Simulation summary

| formula | space group | system | functional | remark | result |
|---|---|---|---|---|---|
| Ba3BiO | R-3m, no. 166 | - | r²SCAN+D4 | - | density of states within about 0.4 eV of the Fermi energy 0.513 states/eV per atom |
| BaAg2SnS2Se2 | C2, no. 5 | (100) slab, 12.3 Å film | HSE | - | mean nearest-neighbour distance 2.563 Å; slab thickness d between the centres of the outermost atoms 11.45 Å; smallest interatomic separation 2.393 Å |
| Ca3InN3 | P6_3/m, no. 176 | neutral calcium vacancy defect (Vac_{Ca}), 28-atom cell, from the pure elements | PBEsol+D3(BJ) | doubtful: it includes the strain energy of another functional's geometry | defect formation energy 5.4 eV |
| SrAl4O7 | C2/c, no. 15 | silver substituting for strontium (Ag_{Sr}), 1 in 4 | r²SCAN+D3(BJ)-ATM | - | total spin moment m_s of the cell 1 μB; maximum atom-resolved spin moment 0.472 μB |
| InAlNSb | P3m1, no. 156 | (11-20) slab, 5.8 Å film | r²SCAN | - | surface energy 0.4 J/m² |
| AgAuSb2Te2 | Cm, no. 8 | - | HSEsol+SOC | - | theoretical electronic band gap 0.0 eV |
| Cd2HgZnTe4 | Pmm2 | neutral Zn vacancy, 32-atom cell, from the pure elements | DFT-LDA | doubtful: it includes the strain energy of another functional's geometry | defect formation energy 2.1 eV |
| PtAg2 | P-3m1 | (10-11) surface, 9.2 Å film | DFT-LDA | - | WF 4.9 eV |
| Mg7In | C2/m | neutral In-on-Mg antisite (next to 2 In and 10 Mg), 32-atom cell | r²SCAN+SOC | - | density of states within about 0.4 eV of the Fermi energy 0.383 states/eV per atom |
| Sc8Si3Te4Se | R-3m, no. 166 | bismuth substituting for scandium (Bi_{Sc}) (next to 3 Si and 3 Te), 1 in 16 | rev-vdW-DF2 | doubtful: it includes the strain energy of another functional's geometry | substitution energy 2.9 eV |
| Ta2MoN3 | P-6m2, no. 187 | - | r²SCAN | - | density of states within about 0.4 eV of the Fermi energy 0.333 states/eV per atom |
| chalcopyrite-type ZnSnSb2 | - | cadmium substituting for zinc (Cd_{Zn}), 1 in 8 | SCAN | doubtful: it includes the strain energy of another functional's geometry | substitution energy 0.1 eV |
| Cs2RbI3Br6 | C2/m, no. 12 | - | GGA-PBEsol | - | enthalpy of formation -1.2 eV/atom |
| Sn5Ge3Te4 | Cm, no. 8 | - | rVV10 | - | average nearest-neighbor distance around Sn (CN = 4) 2.822 Å; average nearest-neighbor distance around Ge (CN = 4) 2.739 Å |
| KLi2F3 | I4/mmm, no. 139 | (100) slab, 9.4 Å film | r²SCAN | - | electron affinity (EA) 0.5 eV |
| ZrNiSi | Imm2 | Nb substituting for Zr (site 1 of 2), 1 in 8 | HSE | - | density of states within about 0.4 eV of the Fermi energy 0.426 states/eV per atom |
| YLu5Al2N2 | I4/mmm | - | r²SCAN | - | volume per atom 20 Å3/atom |
| AgCu4 | P4/mmm, no. 123 | - | MACE-MPA-0 (machine-learned potential) | - | volume per atom 13 Å3/atom |
| Au7InSn2Sb2 | Fmmm | Zn substituting for Au (6-fold site), 1 in 14 | SevenNet-0 (machine-learned potential) | - | substitution energy 0.2 eV |
| TaMo3Se8 | P-6m2, no. 187 | bismuth substituting for selenium (Bi_{Se}) (site 3 of 4), 3.12% Bi | vdW-DF-C09 | - | density of states within about 0.4 eV of the Fermi energy 0.300 states/eV per atom |
| W3RhB3 | Cmcm, no. 63 | neutral tungsten vacancy defect (Vac_{W}) (15-fold site), 42-atom cell | r²SCAN+SOC | - | density of states within about 0.4 eV of the Fermi energy 0.396 states/eV per atom |
| MnCoGe | Pnma | (010) surface, 5.6 Å film | r²SCAN | - | surface energy 1.8 J/m² |
| Co3GaC | Pm-3m, no. 221 | sulfur substituting for carbon (S_{C}), 1 in 7 | HSE | - | density of states within about 0.4 eV of the Fermi energy 0.386 states/eV per atom |
| GaAl5P6 | P31m, no. 157 | neutral phosphorus vacancy defect (Vac_{P}) (site 1 of 3), 36-atom cell | GGA-PBEsol | - | theoretical largest E_g near the Fermi energy 0.818 eV; theoretical ε(lowest unoccupied) − ε(highest occupied) 0.000 eV |